Simulation summary

Within MVS, Cd3AlGa2Sb3Te3 in No. 8 is found to have a harmonic mean of the directional hole effective masses of 0.222 m0.